First-principles data

Calculations on Ca16BiSi7O31F in No. 8 with r2SCAN, harmonic yield a r2SCAN frequency of the lowest optical mode at Γ (negative values denote imaginary frequencies) of 64 cm⁻¹, a r2SCAN wavenumber of the highest optical mode at Γ excluding the non-analytical term of 964 cm⁻¹, a softest cell-doubling zone-boundary phonon in r2SCAN (imaginary frequencies given as negative) of 46 cm⁻¹, a wavenumber of the largest imaginary mode at the r²SCAN level (written as negative, 0 if absent) of 0 cm⁻¹, a r²SCAN maximum phonon frequency ω_max of 1003 cm⁻¹ and a r²SCAN mean phonon frequency of 397 cm⁻¹.
Calculations on AlIrBr6 in No. 5 with r2SCAN+rVV10 yield a mass density of 5.46 g cm⁻³, a decomposition energy (negative if stable) of -11 meV atom⁻¹ and an atomization energy per atom of 3.33 eV/atom.
Calculations on KGd(CO3)2 in No. 15 with a calculation of Ce³⁺'s light (r2SCAN+U ΔSCF and a learned potential's force constants) yield a Ce³⁺ emission bandwidth at 300 K (each of the two bands) of 254 meV.
Calculations on the (310) surface of Ti3Pt in Pm-3n with r2SCAN meta-GGA yield a surface energy σ of 2.30 J/m2.
Calculations on monoclinic Ba2BiTaO6(101) surface with r2SCAN meta-GGA yield a surface energy σ of 0.71 J/m2.
Calculations on AlTi2O5F in I4/m with r2SCAN meta-GGA yield a mass density of 3.69 g cm⁻³, a decomposition energy (negative if stable) of 52 meV atom⁻¹ and an atomization energy per atom of 6.47 eV/atom.
Calculations on K2Li4SrGe24P24 in No. 83 with r2SCAN meta-GGA yield a net magnetic moment μ of 0.00 μ_B/atom.
Calculations on Ca7Bi4Al4O7 in No. 15 with r2SCAN meta-GGA yield a mass density of 4.51 g cm⁻³ and an atomization energy per atom of 4.88 eV/atom.
In the lab, Cu2O (Pn-3m) shows a density of 6.14 g/cm³ (298 K). With r2SCAN+U+rVV10, we obtain for Cu2O in No. 12 a mass density of 6.13 g cm⁻³.
With r2SCAN+rVV10, we obtain for KLaCu2Sb2S6 in Pmn21 a mass density of 4.54 g cm⁻³, a decomposition energy (negative if stable) of 36 meV atom⁻¹ and an atomization energy per atom of 4.06 eV/atom.
Calculations on Pb7EuTh8Cl48 in P-3 with HSE06 hybrid DFT yield a calculated band gap of 2.84 eV.
Calculations on Hg8GaGe2AsTe16 in No. 81 with r2SCAN+rVV10 yield a mean atomic volume of 32.5 Å3/atom.